DFT results

Within HSE06, Bi substituting for Mo in MoBaO3 (P6_3/mmc, #194) (1 in 8) (remark: doubtful: it includes the strain energy of another functional's geometry) is found to have a substitutional energy of 2.91 eV. Within r2SCAN, Cd substituting for Sn in Sn3Zr5P (P6_3/mcm, #193) (1 in 12) is found to have a substitutional energy of 1.54 eV. Within BLYP+D3, S substituting for As in Li4SrAs2 (R-3m) (1 in 14) (remark: doubtful: it includes the strain energy of another functional's geometry) is found to have a substitutional energy of -0.87 eV. Within BEEF-vdW, Zr substituting for Nb (next to 12 Co, 1 Nb and 3 W) in Co8WNb2Ta (P3m1, #156) (1 in 6) (remark: doubtful: it includes the strain energy of another functional's geometry) is found to have a substitutional energy of -0.21 eV. Within LDA, Re substituting for Zr in rock salt zirconium nitride (1 in 16) (remark: doubtful: it includes the strain energy of another functional's geometry) is found to have a substitutional energy of 5.19 eV. Within r2SCAN, W substituting for Bi in LiBiO3 (R3c) (1 in 8) (remark: doubtful: two programs disagree under PBEsol) is found to have a substitutional energy of -5.82 eV. Within rev-vdW-DF2, Y substituting for Hf (4-fold site) in PdHf6As2 (P31m, #157) (1 in 18) (remark: doubtful: it includes the strain energy of another functional's geometry) is found to have a substitutional energy of 0.53 eV. Within rVV10, N substituting for S in 1T-niobium disulfide (P-3m1, #164) (1 in 18) is found to have a substitutional energy of 0.83 eV. Within r2SCAN-L, Ta substituting for Cd in ilmenite cadmium metastannate (1 in 8) is found to have a substitutional energy of -1.29 eV. Within PET-OMat-S+D3(BJ) (machine-learned potential), I substituting for Cl in a sheet of ScOCl (scandium oxychloride) (1 in 8) is found to have a substitutional energy of 1.17 eV. Zn substituting for Tl in BaTlAs (P3m1) (1 in 9) was studied in PBEsol, where its substitutional energy equals 0.58 eV. Sb substituting for Ca in cubic calcium metasilicate perovskite (Pm-3m, #221) (1 in 8) was studied in PBEsol (remark: doubtful: the cell's symmetry or starting geometry may have kept it from a lower structure), where its substitutional energy equals 8.72 eV. Within HSE06, Pb substituting for Ga in MAX-phase GaV2C (1 in 8) is found to have a substitutional energy of 1.82 eV. Within LAK, Cd substituting for Ta in TaB (Cmcm) (1 in 14) (remark: doubtful: it includes the strain energy of another functional's geometry) is found to have a substitutional energy of 4.83 eV. Within HSE06, Au substituting for Ag in AgPd2Se4 (I4_1/amd, #141) (1 in 4) is found to have a substitutional energy of 0.17 eV. Within PET-MAD-S 1.6 (machine-learned potential), Ru on a lattice site in hexagonal-diamond germanium (1 in 48) is found to have a substitutional energy of 1.54 eV. Within PBEsol, Rh substituting for Co (11-fold site) in Zn2Co3Ge2 (R-3m, #166) (1 in 12) is found to have a substitutional energy of -0.39 eV. Ta substituting for Sc in Ga8RhSc2 (Cmmm, #65) (1 in 6) was studied in BEEF-vdW (remark: doubtful: it includes the strain energy of another functional's geometry), where its substitutional energy equals 1.97 eV. Within r2SCAN, Nb substituting for Zn in zinc aluminate spinel (Fd-3m, #227) (1 in 8) is found to have a substitutional energy of 3.91 eV. Sb substituting for Sn in Pt9ZnSn2 (P4/mmm) (1 in 8) was studied in PET-OMAD-S (machine-learned potential), where its substitutional energy equals 0.74 eV. Within TM, Au substituting for Pd (4-fold site) in Ca2MgPd3As4 (P-4m2) (1 in 12) (remark: doubtful: it includes the strain energy of another functional's geometry) is found to have a substitutional energy of 0.54 eV. Mn substituting for Nb in NbLaBa2O6 (C2/m, #12) (1 in 4) was studied in r2SCAN+rVV10, where its substitutional energy equals 5.68 eV. Re substituting for Al in A15 triniobium aluminide (Pm-3n, #223) (1 in 8) was studied in PBEsol, where its substitutional energy equals -0.39 eV. W substituting for Sc in CuIrSc2 (Fm-3m, #225) (1 in 16) was studied in LDA (remark: doubtful: it includes the strain energy of another functional's geometry), where its substitutional energy equals 2.38 eV.